Computed values

Within rev-vdW-DF2, the reaction Zn(hfac)* → Zn* + hfac* on Ru(0001) (hfac: hexafluoroacetylacetonate) (remark: the saddle has no imaginary mode on a rigid slab; an earlier saddle may be higher) is found to have a zinc-oxygen distance in the activated complex (bond being broken) of 2.53 Å, a net charge on the adsorbate at the saddle point (Bader partitioning) of -1.10 e and an E_ZPE(TS) − E_ZPE(IS) of -0.02 eV.